an isolated pair of neutral Zr and Bi atoms, lowest electronic state found, spin-unrestricted | scalar-relativistic r²SCAN | expectation value of the total spin-squared operator S² at r = 1.4 Å 3.77 | expectation value of the total spin-squared operator S² at r = 1.5 Å 3.77 | expectation value of the total spin-squared operator S² at r = 1.6 Å 3.77 | expectation value of the total spin-squared operator S² at r = 1.8 Å 3.77 | expectation value of the total spin-squared operator S² at r = 2 Å 3.78 | expectation value of the total spin-squared operator S² at r = 2.2 Å 0.77